Calculated properties

formula & space group & functional & result \\
\hline
rhombohedral Rb$_{2}$Mg(CO$_{3}$)$_{2}$ & R$\bar{3}$m & r2SCAN meta-GGA & zz component of the Rb electric-field-gradient tensor in its principal axis system 3.66 ×10²¹ V/m²; EFG asymmetry parameter η at the Rb site 0.00; magnitude of C$_{Q}$(Rb) 11.8 MHz; highest Rb NQR frequency 5.91 MHz; zz component of the Mg electric-field-gradient tensor in its principal axis system 0.76 ×10²¹ V/m²; EFG asymmetry parameter η at the Mg site 0.00 \\
hexagonal ScZrNi$_{4}$In$_{2}$ & P$\bar{6}$m2 & r2SCAN meta-GGA & zz component of the Sc electric-field-gradient tensor in its principal axis system -1.98 ×10²¹ V/m²; EFG asymmetry parameter η at the Sc site 0.00; magnitude of C$_{Q}$(Sc) 10.6 MHz; highest Sc NQR frequency 2.26 MHz; zz component of the Zr electric-field-gradient tensor in its principal axis system -3.75 ×10²¹ V/m²; EFG asymmetry parameter η at the Zr site 0.00 \\